First-principles data

Compound, Space group, Case, Method, Remark, Result
AgCuIn2Se4, "I-4, tetragonal", [001]–[100] shear strain: +3%, PBEsol, without LO-TO splitting, highest-frequency Γ mode without LO–TO splitting 209 cm-1
Na2Fe2OTe2, I4/mmm, -, CHGNet 0.3.0 (machine-learned potential), -, bulk modulus 42 GPa
Li2TiI6, "R-3, rhombohedral", in the unit cell of Li2HfI6, r2SCAN+D3(BJ), -, lowest zone-center optical phonon frequency (negative if imaginary) 46.26 cm-1
Mg6TiO8, "Fm-3m, cubic", -, HSE06+BSE, -, lowest direct exciton binding energy 1.858 eV; lowest optically allowed excitonic transition energy 3.873 eV; index of refraction at 589 nm (excitons included) 1.900
Ba3Sc4O9, "R-3, rhombohedral", -, r2SCAN, without LO-TO splitting, highest-frequency Γ mode without LO–TO splitting 728 cm-1
Ta2VCN2, Ama2, -, HSE06, -, formation enthalpy -0.9 eV per atom
TaRu2Co, P4/mmm, -, PBEsol, -, "product of resistivity and electron mean free path, averaged over directions 5.822 10⁻¹⁶ Ω m²; ρ_0λ within the basal plane 5.747 10⁻¹⁶ Ω m²; c-axis resistivity–mean free path product 5.977 10⁻¹⁶ Ω m²; Poisson's ratio (Voigt–Reuss–Hill average) 0.295; longitudinal sound velocity v_l (polycrystalline) 5.919 km/s; aggregate shear-wave velocity V_S 3.190 km/s"
CoNi3Si8, "Pm-3m, cubic", -1.5% uniaxial strain parallel to [110], MACE-MPA-0 (machine-learned potential), -, strain energy 1.616 meV/atom; stress along the uniaxial loading direction (positive for tension) -2.572 GPa
SrMg2N2, "P-3m1, trigonal", -, PBEsol, -, V/N 14 Å3/atom
V6Mo3MnCr2, "Cmmm, orthorhombic", -, PBEsol, -, V/N 13 Å3/atom
CuCd2InSe4, Cm, "+2% biaxial strain in the (010) plane, other dimensions held", PBEsol, without LO-TO splitting, highest-frequency Γ mode without LO–TO splitting 191 cm-1
Cs4AgI3, "Cmmm, orthorhombic", P = 4 GPa, r2SCAN, without LO-TO splitting, highest-frequency Γ mode without LO–TO splitting 118 cm-1